Simulation summary

hybrid DFT (HSE06) predicts that Cs₂MgSnTe₄ in #121 has a calculated Eg (direct) of 2.20 eV. RPBE predicts that the (114) surface plane of ordered BeTe₀.₇₅Se₀.₂₅ in #115 has a DFT-RPBE adsorption energy E_ads of C of 4.39 eV. DFT (r2SCAN) predicts that the (112) surface of Be2SnGeP4 in I-4 (remark: may be polar) has a γ_surf of 1.1 J m⁻². DFT (r2SCAN) predicts that the (110) surface plane of TiGe in #62 has a γ_surf of 1.4 J m⁻². DFT (r2SCAN) gives ZnS₂O₆F₂ in #148 a modulus of rigidity of 13 GPa and an E-modulus of 30 GPa. DFT (r2SCAN) predicts that Pd₄ZnSi in #26 has a D_calc of 10.10 g/cm³, an E_hull (compound itself excluded from the hull) of 26 meV per atom, an atomisation energy per atom of 4.34 eV per atom and a DOS at the Fermi level of 0.45 per eV per atom. r²SCAN+rVV10 gives NaTaSe₂ in #194 a D_calc of 7.55 g/cm³, an E_hull (compound itself excluded from the hull) of -17 meV per atom and an atomisation energy per atom of 4.83 eV per atom. DFT (r2SCAN) gives Ni3PdSi4 in P21/m an equilibrium crystal shape (ECS) elongation of 1.11, an ECS flatness of 1.08, a Wulff area fraction of the main facet family of 13.8 %, a ⟨γ⟩_Wulff of 1.63 J m⁻², a formation energy ΔEf for a 5 nm crystallite of -0.299 eV per atom and an equilibrium morphology sphericity of 0.94.